In2Al4O9 (space group P-3c1)
functional: evGW0 from r2SCAN
minimum direct band gap (evGW0): 6.36 eV